First-principles data

Calculations on monoclinic Tl2SnS3 (space group #12) with hybrid DFT (HSE06) yield a calculated least direct gap of 1.48 eV. Experimentally, it has a band gap of 1.44 eV (monoclinic).
Calculations on orthorhombic Rb2AgIBr2 (space group #62) with HSEsol yield a calculated least direct gap of 3.78 eV, a calculated band gap with spin-orbit coupling of 3.59 eV, a density of 4.26 g/cm³ and an energy above competing phases of 13 meV/atom.
With hybrid DFT (HSE06), we obtain for rhombohedral KInS2 (space group #166) a calculated least direct gap of 3.20 eV.
With hybrid DFT (HSE06), we obtain for rhombohedral Sr4HgSn2 (space group #166) a calculated least direct gap of 0.99 eV.
With r²SCAN+rVV10, we obtain for hexagonal Pb(OH)Cl (lead chloride hydroxide) (space group #186) a calculated least direct gap of 3.86 eV.
With hybrid DFT (HSE06), we obtain for monoclinic BaIn2P2 (space group #11) a calculated least direct gap of 0.95 eV.
With hybrid DFT (HSE06), we obtain for rhombohedral PaOF3 (space group #155) a calculated least direct gap of 5.58 eV.
With hybrid DFT (HSE06), we obtain for orthorhombic BaZnSiS4 (space group #23) a calculated least direct gap of 4.24 eV.
Calculations on monoclinic Rb2AgAuBr6 (space group #12) with HSEsol yield a calculated least direct gap of 1.59 eV, a calculated band gap with spin-orbit coupling of 1.54 eV, a density of 4.80 g/cm³ and an energy above competing phases of 1 meV/atom.
Calculations on Ca2AsCl (space group R-3m) with HSEsol yield a calculated least direct gap of 2.09 eV, a density of 3.04 g/cm³ and an energy above competing phases of 24 meV/atom.
Calculations on Tl2GeBr6 (space group Fm-3m) with hybrid DFT (HSE06) yield a calculated least direct gap of 1.23 eV.
Calculations on tetragonal BaIn2Te4 (space group #97) with DFT (r2SCAN) yield a calculated least direct gap of 1.49 eV.